Computed values

DFT-r2SCAN run on TiNb3Al2C2 (titanium niobium aluminum carbide) in #156 finished: theoretical density = 5.85 g/cm3, decomposition energy ΔE_d (compound minus competing phases) = 9 meV per atom, cohesive energy per atom = 6.46 eV per atom, N(E_F) = 0.38 per eV per atom
DFT-r2SCAN run on Sc3PbS (scandium lead sulfide) in #62 finished: theoretical density = 5.65 g/cm3, decomposition energy ΔE_d (compound minus competing phases) = 56 meV per atom, cohesive energy per atom = 4.68 eV per atom, N(E_F) = 0.84 per eV per atom
r²SCAN+rVV10 run on ScSbS3 in #11 finished: theoretical density = 3.76 g/cm3, decomposition energy ΔE_d (compound minus competing phases) = 48 meV per atom, cohesive energy per atom = 4.45 eV per atom
DFT-r2SCAN run on intermetallic ScPd2In2 in #164 finished: theoretical density = 8.13 g/cm3, cohesive energy per atom = 4.15 eV per atom, N(E_F) = 0.321 per eV per atom
DFT-r2SCAN run on Rb2RuO4 (rubidium ruthenium oxide) in #62 finished: theoretical density = 4.01 g/cm3, decomposition energy ΔE_d (compound minus competing phases) = -60 meV per atom, cohesive energy per atom = 4.21 eV per atom
DFT-r2SCAN run on Zn3Ga2O6 (zinc gallium oxide) in #160 finished: theoretical density = 5.90 g/cm3, decomposition energy ΔE_d (compound minus competing phases) = 73 meV per atom, cohesive energy per atom = 4.27 eV per atom
DFT-r2SCAN run on AgReO4 in I41/a finished: theoretical density = 7.12 g/cm3, decomposition energy ΔE_d (compound minus competing phases) = -147 meV per atom, cohesive energy per atom = 4.99 eV per atom [lab value: density = 6.933 g/cm³]
DFT-r2SCAN run on TaCo2B3 in Pnma finished: theoretical density = 10.38 g/cm3, decomposition energy ΔE_d (compound minus competing phases) = 11 meV per atom, cohesive energy per atom = 6.47 eV per atom, N(E_F) = 0.34 per eV per atom
r²SCAN+rVV10 run on NaSi2P3 in #9 finished: theoretical density = 2.36 g/cm3, cohesive energy per atom = 3.80 eV per atom
r²SCAN+rVV10 run on strontium hexaaluminate (Al12SrO19) finished: theoretical density = 4.05 g/cm3, decomposition energy ΔE_d (compound minus competing phases) = -8 meV per atom, cohesive energy per atom = 6.54 eV per atom
DFT-PBEsol run on intermetallic Co3Sn2 in #62 finished: theoretical density = 9.60 g/cm3, decomposition energy ΔE_d (compound minus competing phases) = 63 meV per atom, N(E_F) = 1.04 per eV per atom
DFT-r2SCAN run on intermetallic Pd2NbAl in #123 finished: theoretical density = 9.15 g/cm3, decomposition energy ΔE_d (compound minus competing phases) = 13 meV per atom, cohesive energy per atom = 5.18 eV per atom, N(E_F) = 0.58 per eV per atom
DFT-r2SCAN run on Ti3AlO (titanium aluminum oxide) in #63 finished: theoretical density = 4.53 g/cm3, decomposition energy ΔE_d (compound minus competing phases) = 2 meV per atom, cohesive energy per atom = 5.47 eV per atom, N(E_F) = 0.57 per eV per atom
DFT-r2SCAN run on Sr5Ga2 in C2/c finished: theoretical density = 3.38 g/cm3, decomposition energy ΔE_d (compound minus competing phases) = 13 meV per atom, cohesive energy per atom = 2.38 eV per atom, N(E_F) = 0.53 per eV per atom
DFT-r2SCAN run on Cr2SiO5 in #141 finished: theoretical density = 4.08 g/cm3, decomposition energy ΔE_d (compound minus competing phases) = 7 meV per atom, cohesive energy per atom = 5.88 eV per atom
r²SCAN+rVV10 run on ordered Zr0.75Ti0.25O2 in #121 finished: theoretical density = 5.66 g/cm3, decomposition energy ΔE_d (compound minus competing phases) = 18 meV per atom, cohesive energy per atom = 7.48 eV per atom
r²SCAN+U run on ZnI2O6 in #4 finished: theoretical density = 5.15 g/cm3, decomposition energy ΔE_d (compound minus competing phases) = -88 meV per atom [lab value: ZnI2O6 (phase not stated): density = 5.064 g/cm³ (298 K)]
vdW-DF3-opt2 run on Nd4N2Cl3 in #164 finished: theoretical density = 6.14 g/cm3, decomposition energy ΔE_d (compound minus competing phases) = 18 meV per atom, N(E_F) = 0.27 per eV per atom
DFT-r2SCAN run on BaY2PdO5 in P4/mbm finished: theoretical density = 6.67 g/cm3, decomposition energy ΔE_d (compound minus competing phases) = 7 meV per atom, cohesive energy per atom = 6.12 eV per atom
r²SCAN+U run on Mn3V2Si3O12 in Ia-3d finished: theoretical density = 4.34 g/cm3, decomposition energy ΔE_d (compound minus competing phases) = 14 meV per atom
DFT-r2SCAN run on Cu3AsS4 in I-42m finished: theoretical density = 4.51 g/cm3, decomposition energy ΔE_d (compound minus competing phases) = 22 meV per atom, cohesive energy per atom = 3.57 eV per atom, N(E_F) = 0.04 per eV per atom [lab value: density = 4.4 g/cm³ (luzonite, specific gravity of mineral)]
r²SCAN+rVV10 run on Bi2LaO4I in #123 finished: theoretical density = 8.05 g/cm3, decomposition energy ΔE_d (compound minus competing phases) = -66 meV per atom, cohesive energy per atom = 4.88 eV per atom
DFT-r2SCAN run on ordered Sn0.25Ge0.5Si0.25 in #115 finished: theoretical density = 4.90 g/cm3, decomposition energy ΔE_d (compound minus competing phases) = 71 meV per atom, cohesive energy per atom = 3.85 eV per atom
DFT-r2SCAN run on UZrC2 (uranium zirconium carbide) in #166 finished: theoretical density = 10.25 g/cm3, decomposition energy ΔE_d (compound minus competing phases) = 10 meV per atom, cohesive energy per atom = 7.23 eV per atom, N(E_F) = 0.55 per eV per atom